Computed values

cerium-doped HfO₂ in the polar Pca2_1 phase, Ce on 6.25% of cation sites, (001) growth plane, +2% biaxial strain, disorder represented by a single quasi-random Hf₃₀Ce₂O₆₄ supercell
functional: r2SCAN+rVV10
average Bader charge of Ce: 2.42 e
average Bader charge of Hf: 2.74 e
average Bader charge of O: -1.36 e

cerium-doped ZrO₂ in the polar Pca2_1 phase, Ce on 6.25% of cation sites, (001) growth plane, 0% biaxial strain, disorder represented by a single quasi-random Zr₃₀Ce₂O₆₄ supercell
functional: r2SCAN+rVV10
average Bader charge of Ce: 2.41 e
average Bader charge of Zr: 2.69 e
average Bader charge of O: -1.34 e